Formula; Symmetry; Functional; Shear modulus [GPa]; Young's modulus [GPa]
HfZr4N4; #87; r²SCAN; 123; 312
TaGeAs; #12; r²SCAN; 82; 202
GaSbO4; #13; r²SCAN; 106; 272
In5Os(BO3)6; #147; r²SCAN; 77; 202